Simulation summary

Q: What does r2SCAN give for a Ga atom (bonded to 4 O; 2.82 Å from the defect) at interstitial H (charge +1; as a hydroxyl; nearest metals Ga at 2.4 Å, Ga at 2.7 Å, Zn at 2.7 Å, Ga at 2.8 Å and Ga at 3.2 Å) in InGaZnO₄ in the amorphous phase (remark: not checked against measurements; a learned potential made the glass; includes a lasting rearrangement of the glass; without the cell's charged background, about 0.2 eV higher per unit of positive charge; with the core hole its sign may differ)?
A: The initial-state contribution to the Ga 1s binding energy shift from the average over Ga atoms in the defect-free film is 0.47 eV and the initial-state Ga 1s core-level binding energy shift relative to the same atom in the defect-free structure is 0.11 eV.